DFT results

At the rev-vdW-DF2 level, the band of the bend of CH bonded to two C and Ru (mixed with the C-C stretch of CH bonded to two C and Ru; the 3rd highest in wavenumber of 6 such; 2 modes per cell) at the reacting site after the step O-H* + RuCpEt(CO)2 → O-Ru(C5H5)(CO)2* + C2H6 on α-cristobalite SiO2(101) with 4.9 single silanols per nm² (1.6 nm² cell) (remark: such values missed their lab check in r2SCAN+rVV10; the product may have lower forms) shows an intensity-weighted band centre (harmonic) of 1051 cm-1.
According to HSE06 at r2SCAN's lattice, C on O's site next to Mg on Al's site in α-Al2O3 (R-3c) (charge 0, C1 symmetry, local vibrational mode: the only one) (remark: its lab check passed, but had no case like this) has a harmonic frequency ω of 937 cm-1.